Simulation summary

formula  space group  system  method  remark  result
clean GaN(101̄0) surface  -  reaction AlCH3(g) → AlCH3* (adsorption of a growth species), surface cell area 1.32 nm²  RPBE//r2SCAN+rVV10  not checked against measurements  adsorption energy (negative if bound) -2.64 eV
CoSi2  Fm-3m  free-standing 0.42 nm diameter [100] nanowire, 6 atoms per repeat, as Co2Si4  PBEsol on rescaled r2SCAN geometries  -  density of states at the Fermi level 0.518 states/(eV atom)
amorphous indium gallium zinc oxide with an atomic ratio of In:Ga:Zn = 1:2:1  -  In atom (bonded to 4 O at 1.98 to 2.14 Å), defect-free, melt-quenched sample 2  LAK on r2SCAN geometries  such values missed their lab check, which had only other elements; a learned potential made the glass  quadrupole coupling C_Q of ¹¹⁵In -342 MHz
gas-phase reaction Al(CH3CH(CH3)O)(CH3)2 + Si(OOH)(OSiH3)3 → Al(OOSi(OSiH3)3)(CH3CH(CH3)O)(CH3) + CH4  -  second reactant: a molecular model of a hydroperoxide; surface modeled: silica  transition-state theory with Eckart tunneling on PBE0-D3(BJ)//ωB97X-D3(BJ)  not checked against measurements; another of the model's groups binds in the highest saddle, which may lie too low; overstated, as the saddle lies below the reactants  log10 of the rate constant in cm³ molecule⁻¹ s⁻¹ (100 °C, high-pressure limit) -14.9; log10 of the rate constant in cm³ molecule⁻¹ s⁻¹ (200 °C, high-pressure limit) -15.8; log10 of the rate constant in cm³ molecule⁻¹ s⁻¹ (300 °C, high-pressure limit) -16.3; log10 of the rate constant in cm³ molecule⁻¹ s⁻¹ (400 °C, high-pressure limit) -16.6